Simulation summary

## monoclinic Mg2GeSi2O8 [C2/m]
DFT-PBEsol results
calculated band gap: 3.31 eV

## Au3Al2 [Pnma], (100) surface, 11.9 Å film
HSEsol results
calculated band gap: 0.00 eV

## monoclinic SnZnGe2O6 [C2/c], (010) facet, 10.2 Å slab
MGGAC results
calculated band gap: 2.43 eV

## tetragonal Pb8Te [I4/mmm], (001) facet, 10.0 Å slab
DFT-r2SCAN results
calculated band gap: 0.00 eV

## Rh5Zn, thin film exposing the (101) face, approx. thickness: 10 Å, orientation: {331} (parent cubic basis), substitution: Ir for outermost Rh
DFT-HSE06 results
calculated band gap: 0.00 eV

## rhombohedral BaSrPtGe [R3m], (11-20) facet, 6.6 Å slab
DFT-r2SCAN results
calculated band gap: 0.00 eV

## WC-type hafnium monosulfide [P-6m2]
TASK results
calculated band gap: 0.00 eV

## orthorhombic Fr2Se3 [Cmc2_1], (110) facet, 19.5 Å slab
TASK results
calculated band gap: 1.84 eV

## hexagonal Rb2NaAs [P6_3/mmc]
HSEsol results
calculated band gap: 0.57 eV

## trigonal MgZn2P2 [P-3m1], (11-20) facet, 7.8 Å slab
DFT-r2SCAN results
calculated band gap: 1.39 eV

## orthorhombic TiV2WN2 [Imm2], (100) facet, 5.9 Å slab
DFT-r2SCAN results
calculated band gap: 0.00 eV

## tetragonal MgMnP [P4/nmm], (100) facet, 3.7 Å slab
DFT-PBEsol results
calculated band gap: 0.00 eV

## monoclinic TeAsI [P2_1/m]
evGW0@r2SCAN results
calculated band gap: 1.47 eV

## hexagonal Ti2Ge [P6_3/mmc], (11-20) facet, 13.4 Å slab
DFT-HSE06 results
calculated band gap: 0.00 eV

## monoclinic VSn3SSe7 [Cm], nanosheet, 2 layers thick
rVV10 results
calculated band gap: 0.00 eV

## orthorhombic CaNiSi2 [Cmcm], (001) facet, 5.8 Å slab
DFT-HSE06 results
calculated band gap: 0.00 eV